Calculated properties

According to PBEsol on r²SCAN geometries, an extra La atom in organosilicate glass (SiCOH) with one methyl group to each Si (Fermi level at mid-gap) (remark: not checked against measurements; the glass is a bond-switching model; a higher charge may be more stable) has a thermodynamically stable charge state of 1 e.
At the PBEsol on r²SCAN geometries level, an extra Cu atom in amorphous Y2Si2O7 (Fermi level at mid-gap) (remark: not checked against measurements; a learned potential made the glass) shows a thermodynamically stable charge state of 1 e.
According to PBEsol on r²SCAN geometries, an extra Cu atom in organosilicate glass (SiCOH) with CH2 as a quarter of its bridges (Fermi level at mid-gap) (remark: not checked against measurements; the glass is a bond-switching model) has a thermodynamically stable charge state of 1 e.
According to r²SCAN+rVV10 on r²SCAN geometries, an interstitial Sn impurity in hydrogenated silicon carbonitride dielectric (amorphous SiCN:H, [H] = 39 at.%) (Fermi level at mid-gap) (remark: not checked against measurements; the glass is a bond-switching model; no lower charge was tried) has a thermodynamically stable charge state of 0.00 e.
According to r2SCAN, an Ge atom inserted into amorphous Si3N4 (Fermi level at mid-gap) (remark: not checked against measurements; a learned potential made the glass; no lower charge was tried; the guest binds to a flaw of the glass in some cells) has a thermodynamically stable charge state of 0.00 e.
At the DD-PBE0 on r²SCAN geometries level, an extra copper atom in compacted amorphous SiO2 (Fermi level at mid-gap) (remark: not checked against measurements; the glass is a bond-switching model) shows a thermodynamically stable charge state of 1 e.
According to HSE06 on r²SCAN geometries, S_As at the As core of the 90° Shockley partial dislocation in As1 Ga1 in F-43m (Burgers vector 1/6⟨112⟩, line along ⟨110⟩, glide plane (111), core structure: glide set, with the double-period reconstruction, one defect per 16.0 Å of line) (remark: not checked against measurements) has a most stable charge state at the dislocation core with the Fermi level at mid-gap of -1 e and a ground-state charge of the defect in bulk material away from the dislocation, EF at the middle of the band gap of 1 e.
According to DD-PBE0 on r²SCAN geometries, an K atom inserted into amorphous Al2SiO5 (Fermi level at mid-gap) (remark: not checked against measurements; a learned potential made the glass) has a thermodynamically stable charge state of 1 e.
At the HSE06 on r²SCAN geometries level, an Cu atom inserted into amorphous CaMgSi2O6 (Fermi level at mid-gap) (remark: not checked against measurements; a learned potential made the glass) shows a thermodynamically stable charge state of 1 e.
According to DD-PBE0 on r²SCAN geometries, an extra K atom in hydrogenated amorphous silicon nitride (SiN:H) with 20% H (Fermi level at mid-gap) (remark: not checked against measurements; the glass is a bond-switching model; the guest binds to a flaw of the glass in some cells) has a thermodynamically stable charge state of 1 e.
At the HSE06 on r²SCAN geometries level, an Pb atom inserted into amorphous Si3N4 (Fermi level at mid-gap) (remark: not checked against measurements; a learned potential made the glass; no lower charge was tried; the guest binds to a flaw of the glass in some cells) shows a thermodynamically stable charge state of 0.00 e.
According to HSE06 on r²SCAN geometries, an additional Cu atom in BPSG containing three B and two P atoms for every 14 Si atoms (Fermi level at mid-gap) (remark: not checked against measurements; the glass is a bond-switching model) has a thermodynamically stable charge state of 1 e.
According to HSE06 on r²SCAN geometries, an interstitial metal atom, Cu, in a-SiN:H with hydrogen concentration of 20 at.% (Fermi level at mid-gap) (remark: not checked against measurements; the glass is a bond-switching model; the guest binds to a flaw of the glass in some cells) has a thermodynamically stable charge state of 1 e.
At the PBEsol on r²SCAN geometries level, an K atom inserted into amorphous CaMgSi2O6 (Fermi level at mid-gap) (remark: not checked against measurements; a learned potential made the glass) shows a thermodynamically stable charge state of 1 e.
According to PBEsol on r²SCAN geometries, an interstitial metal atom, Ga, in a-SiN:H with hydrogen concentration of 20 at.% (Fermi level at mid-gap) (remark: not checked against measurements; the glass is a bond-switching model; the guest binds to a flaw of the glass in some cells) has a thermodynamically stable charge state of 1 e.
At the r2SCAN level, an Co atom inserted into amorphous TiO2 (Fermi level at mid-gap) (remark: not checked against measurements; a learned potential made the glass) shows a thermodynamically stable charge state of 2 e.
At the DD-PBE0 on r²SCAN geometries level, interstitial In in a bond-switching model of normal-density amorphous SiO2 (Fermi level at mid-gap) (remark: not checked against measurements; the glass is a bond-switching model) shows a thermodynamically stable charge state of 1 e.
At the r2SCAN level, an extra potassium atom in CH2-bridged organosilicate glass (SiCOH) with a CH2 bridge fraction of 0.25 (Fermi level at mid-gap) (remark: not checked against measurements; the glass is a bond-switching model) shows a thermodynamically stable charge state of 1 e.
According to PBEsol on r²SCAN geometries, an Cu atom inserted into amorphous SnO2 (Fermi level at mid-gap) (remark: not checked against measurements; a learned potential made the glass) has a thermodynamically stable charge state of 2 e.
At the PBEsol on r²SCAN geometries level, an Al atom inserted into amorphous Si4O5N2 (Fermi level at mid-gap) (remark: not checked against measurements; a learned potential made the glass) shows a thermodynamically stable charge state of 1 e.
At the r2SCAN level, interstitial Li in amorphous BN with sp²-hybridized bonding (Fermi level at mid-gap) (remark: not checked against measurements; the glass is a bond-switching model) shows a thermodynamically stable charge state of 1 e.
At the HSE06 on r²SCAN geometries level, gold replacing silicon at the Shockley partial of 30° character in Si in Fd-3m (Burgers vector 1/6⟨112⟩, line along ⟨110⟩, glide plane (111), core structure: glide set, with its core atoms paired along the line, one defect per 15.4 Å of line) (remark: not checked against measurements) shows a most stable charge state at the dislocation core with the Fermi level at mid-gap of -1 e, a ground-state charge of the defect in bulk material away from the dislocation, EF at the middle of the band gap of 0.00 e, a charge transition level ε(0/-1) at the dislocation core, relative to the bulk VBM of 0.44 eV, a (+1/0) transition level above the bulk valence band maximum for the defect in bulk material of 0.26 eV and a (0/-1) transition level above the bulk valence band maximum for the defect in bulk material of 0.67 eV.
At the HSE06 on r²SCAN geometries level, N-site As at an a-type TED in Ga1 N1 in P6_3mc (Burgers vector 1/3⟨11-20⟩, line along [0001], glide plane (1-100), core structure: 5/7 ring, one defect per 10.4 Å of line) (remark: not checked against measurements) shows a most stable charge state at the dislocation core with the Fermi level 51% of the way up the gap of 2 e, an equilibrium charge state q in the bulk for EF = E_VBM + 51% of Eg of 0.00 e, a charge transition level ε(+2/+1) at the dislocation core, relative to the bulk VBM of 1.80 eV, a charge transition level ε(+1/0) at the dislocation core, relative to the bulk VBM of 2.00 eV and a (+1/0) transition level above the bulk valence band maximum for the defect in bulk material of 0.36 eV.
According to r²SCAN+rVV10 on r²SCAN geometries, an extra aluminum atom in CH2-bridged organosilicate glass (SiCOH) with a CH2 bridge fraction of 0.25 (Fermi level at mid-gap) (remark: not checked against measurements; the glass is a bond-switching model) has a thermodynamically stable charge state of 1 e.